Ga3Al3B2P8 (R3m) / PET-MAD-S 1.6 (machine-learned potential) / V/N 18.1 Å³ per atom
Ti3Mo2Pt (P4/mmm), 2 GPa / HISS / V/N 15.3 Å³ per atom
AgRu2 (I4/mcm) / PET-MAD-S 1.6 (machine-learned potential) / V/N 15.9 Å³ per atom
CdZn2HgSeTe3 (Cm) / N12 / V/N 29.9 Å³ per atom
SrGaAlS4 (P4/nbm) / DFT-PBEsol / V/N 22.9 Å³ per atom
VAu (P4/nmm) / DFT-HSE06 / V/N 15.5 Å³ per atom
ordered Al0.5In0.5O (I4mm) / SCAN / V/N 14.9 Å³ per atom
MgHgGe2As4 (I-4) / AM05 / V/N 25.0 Å³ per atom
CuSbSn (F-43m) / DFT-r2SCAN / V/N 23.1 Å³ per atom
AlB3As4 (R3m), 10 GPa / PET-MAD-S 1.6 (machine-learned potential) / V/N 14.6 Å³ per atom
K3La3S3Te2Se (Cm) / BEEF-vdW / V/N 33.7 Å³ per atom
IrAgCu2 (P2/m) / DFT-r2SCAN / V/N 13.7 Å³ per atom